DFT results

| formula | system | theory | remark | 298 K reaction enthalpy [kJ/mol] |
|---|---|---|---|---|
| gas-phase ligand exchange Cu(dmap)2 + Al(CH3)2Cl → Cu(dmap)Cl + Al(dmap)(CH3)2 | dmap: 1-dimethylamino-2-propoxide | r2SCAN-D4//ωB97X-D3(BJ) | not checked against measurements | -63.4 |